Computed values

## ZrTiCu2Ge4 [P4mm]
DFT-r2SCAN results
remark: metallic, and in good metals electrons carry most of the heat
bulk/shear modulus ratio: 1.64
longitudinal elastic wave velocity (v_l): 5.57 km/s
speed of sound (transverse waves): 3.23 km/s
Debye velocity: 3.59 km/s
Debye characteristic temperature: 427 K
minimum lattice contribution to the thermal conductivity: 1.1 W/(m·K)

## LaCoPdGe2 [I-4m2]
DFT-r2SCAN results
La 5d orbital occupancy per atom: 2.2
centroid of the occupied La 5d PDOS (E_F = 0): -2.49 eV
La 4f orbital occupancy per atom: 0.2
centroid of the occupied La 4f PDOS (E_F = 0): -1.93 eV
Co 3d orbital occupancy per atom: 7.8
centroid of the occupied Co 3d PDOS (E_F = 0): -2.23 eV